Calculated properties

La₂MgSiSe₆ (space group R3̄, #148)
functional: GAM
hole mass (harmonic mean over directions): 0.426 m_e

In₂MgSe₂Te₂ (space group C2, #5)
functional: TASK
remark: doubtful
hole mass (harmonic mean over directions): 0.406 m_e